## orthorhombic Ag₃CsF₆ (Cmmm, No. 65)
DFT-LDA results
enthalpy of formation: -1.62 eV/atom

## monoclinic Pb₂SnTe₄Zn (Pm, No. 6)
HSE06 hybrid DFT results
enthalpy of formation: -0.34 eV/atom

## Y4SiGeTe2 (Imma), Imma order with 46% unlike pairs
r2SCAN meta-GGA results
enthalpy of formation: -1.37 eV/atom

## tetragonal ordered Ba₀.₂₅Sr₀.₂₅Ca₀.₅Se₂ (P422, No. 89)
PBEsol+D3(BJ) results
remark: doubtful: it includes the strain energy of another functional's geometry
enthalpy of formation: -1.36 eV/atom

## tetragonal MgPd₂SrZn (I-4m2, No. 119)
DFT-LDA results
enthalpy of formation: -0.55 eV/atom

## cubic CCo₆Hf₂ (Fm-3m, No. 225), ferromagnetic
DFT-LDA results
remark: doubtful: it includes the strain energy of another functional's geometry
enthalpy of formation: -0.47 eV/atom

## orthorhombic Al₂Mn₃Sn (Cmmm, No. 65)
PET-OMat-S (machine-learned potential) results
enthalpy of formation: -0.11 eV/atom

## hexagonal Al₂Ga₆Y (P6/mmm, No. 191)
r2SCAN meta-GGA results
enthalpy of formation: -0.07 eV/atom